DFT results

Al4TeSe2S (No. 160) was studied in LDA, where its average volume per atom equals 24.5 Å3/atom.